Calculated properties

monoclinic MoZrS2Te2 in Cm
functional: LDA
density of electronic states g(E) within roughly 0.2 eV on either side of the Fermi level: 0.726 states/eV per atom